Q: What does HISS+SOC give for monoclinic Mg₂Ge₂P₃Sb [C2, monoclinic]?
A: The cell volume per atom is 23.7 Å³ per atom.

Q: What does r2SCAN give for tetragonal Ti₂CuHg [P4/mmm, tetragonal]?
A: The cell volume per atom is 16.1 Å³ per atom.

Task: estimate the r2SCAN result for cubic ordered In₀.₇₅Al₀.₂₅N [P-43m, cubic] ((001) biaxial strain, ε = +1%).
Answer: cell volume per atom 14.2 Å³ per atom

Task: estimate the LDA result for trigonal Al₃PBi₂ [P3m1, trigonal].
Answer: cell volume per atom 27.0 Å³ per atom